formula	space group	system	method	theoretical VBM–CBM gap [eV]	lab value
InAl3SbAs3	P3m1, trigonal	-	PBE0	1.72	-
hexagonal close-packed Ar	-	under an applied pressure of 4 GPa	HSE06+D3	10.87	Ar (solid, Fm-3m) at ambient pressure: band gap = 14.16 eV
CoNi3Se4	P-43m, cubic	biaxially strained by -1.5% in the (110) plane	PBEsol	0.00	-
Mg5Zn	Amm2, orthorhombic	(100) in-plane biaxial strain of +3%, no out-of-plane cell relaxation	LDA	0.00	-
Sn5SSe5Te4	P3m1	+1% biaxial strain in the (0001) plane	rev-vdW-DF2	0.00	-
TiZn7	Fm-3m, cubic	-	WC	0.00	-
ZrSe3	P21/m	+0.75% shear strain between [010] and [100]	TASK	1.01	unstrained ZrSe3 (ZrSe3 type, P21/m): optical gap = 1.25 eV
C2Cl4N3P	Cmcm, orthorhombic	under an applied pressure of 1.5 GPa	HSE06+D3	4.78	-
CuHg2AlTe4	Pmn21, orthorhombic	uniaxial [100] strain of -1%	GW (G0W0@HSE06)	0.90	-
H4NiO2Br2	C2/m, monoclinic	-	M08-SO	7.00	-
GaAlBP3	Cm	on the lattice of GaAlBAs3	r²SCAN	1.25	-
IrCo2Cu2Al	Imm2	-	HSE06	0.00	-
Cu3ZnTe4	P-43m	-	LDA	0.00	-
K2MoO4	Fd-3m, cubic	-	HSE06	6.27	-
GaSbO4	Pnc2, orthorhombic	-	MS2	1.74	-
BaLa5Se8	I-4, tetragonal	-	PBEsol	0.00	-